Calculated properties

## F-terminated α-Al2O3(0001) (15.3 F/nm²), top Al atom (originally bonded to 3 O and 3 F) carrying 3 C2H5 (the surface has 3 F fewer), 1.37 nm² surface cell
r2SCAN+rVV10 results
atoms-in-molecules (AIM) Bader charge of Al: 2.37 e
total Bader charge on the ligands: -2.29 e
Δz of the Al atom (positive outward): 2.76 Å
shortest bond distance from the Al atom to the surface: 2.14 Å
number of remaining Al–surface bonds: 1